Computed values

Nb$_2$TaTiN$_4$ in No. 99, (110) face, 10.8 Å film; r2SCAN+D3(BJ)-ATM (remark: doubtful); work function: 2.87 eV
RhSrF$_6$ in No. 166, (11$\bar{2}$0) face, 10.8 Å film; r2SCAN meta-GGA; magnetic moment per atom: 0.12 μB/atom
Mo$_3$Zr$_9$Hf$_3$C$_{13}$F$_2$ in No. 1, close pair; r2SCAN meta-GGA; mean density of states in a window of roughly ±0.4 eV centred on E$_F$: 0.321 states/eV per atom
TaFePt14 in P4/mmm, neutral N interstitial, 32-atom cell, from the pure elements; SevenNet-0 (machine-learned potential); ΔE$_f$: 1.19 eV
Nb2WSeS5 in Cm; r2SCAN+D3(BJ); volumetric mass density: 5.691 g/cc; mean NN distance: 2.432 Å; unit-cell parameter a: 15.86 Å; unit-cell parameter b: 3.342 Å; cell length c: 7.159 Å; conventional unit-cell parameter β: 110.5 deg
TiSi$_4$C$_5$ in No. 8; GFN1-xTB (tight binding); Hill-averaged shear modulus G$_H$: 98.15 GPa; isotropic Young's modulus in the Voigt–Reuss–Hill (VRH) scheme: 250.4 GPa; Hill-averaged Poisson ratio: 0.276
GaCrMg$_{14}$ in No. 187; HSE06 hybrid DFT; mean density of states in a window of roughly ±0.4 eV centred on E$_F$: 0.309 states/eV per atom; DOS spin polarization near E$_F$: -6.19 %; maximum spin magnetic moment on a single atom: 4.328 μB
Bi$_2$Mg$_2$NaK in No. 99; evGW@r2SCAN; calculated energy gap: 0.97 eV
Hf3Si in I4/mmm, (100) surface, 4.1 Å film; DFT (PBEsol); surface energy: 1.71 J/m²
Au$_2$Co$_3$Ta$_2$ in No. 166, (0001) face, 13.3 Å film; DFT (PBEsol); surface energy: 1.46 J/m²
VNbTa$_3$ in No. 12; r2SCAN meta-GGA; ΔE$_f$: 0.04 eV per atom
In$_4$NPAs$_2$ in No. 111; r2SCAN meta-GGA; mean density of states in a window of roughly ±0.4 eV centred on E$_F$: 0.138 states/eV per atom
hexagonal GaYO$_3$ in No. 185, substitutional rhenium on the gallium site, 1 in 6; r2SCAN meta-GGA; total spin moment m$_s$ of the cell: 4 μB
HfIr6Si4 in P-6m2, neutral Ir vacancy (12-fold site), 33-atom cell; DFT (PBEsol); mean density of states in a window of roughly ±0.4 eV centred on E$_F$: 0.377 states/eV per atom
AlCs$_6$Sb$_3$ in No. 11, (010) face, 6.4 Å film; HSE12s; calculated lowest direct bandgap: 0.572 eV
Mo2Se3Te in P-6m2, Br substituting for Te, 1 in 6; rev-vdW-DF2; substitution energy E$_{sub}$: 0.01 eV
CuPt$_4$Nb$_5$ in No. 123, neutral platinum-on-copper antisite, 40-atom cell, from the pure elements; r2SCAN+SOC; ΔE$_f$: -1.68 eV
Sn$_2$Ag$_2$Au$_3$ in No. 12, (100) face, 9.9 Å film; HSE06 hybrid DFT (remark: doubtful: it includes the strain energy of another functional's geometry); surface energy: 0.56 J/m²
Sn$_2$CaS$_3$ in No. 139, (110) face, 11.4 Å film; HSE06 hybrid DFT (remark: doubtful: the reference from which the result counts may be unsound); surface energy: 0.04 J/m²
CoHfGe in No. 62; HSE06 hybrid DFT (remark: doubtful: it includes the strain energy of another functional's geometry); ΔE$_f$: -0.51 eV per atom
AgCuPt$_3$W in No. 139; PET-OMAD-S (machine-learned potential); compression modulus: 208 GPa
Pt$_3$Se$_4$Te$_2$, substitutional vanadium on the platinum site (next to 3 Se and 3 Te) in a sheet, 1 in 9; MS2 (remark: doubtful); conduction band minimum below the vacuum level: 4.81 eV
Zn$_2$Ge$_3$O$_8$ in No. 12, (100) face, 9.6 Å film; HISS; ionization potential: 8.09 eV
Li$_6$S$_2$Se in No. 139; DFT (PBEsol) (remark: doubtful); Hill-averaged Poisson ratio: 0.196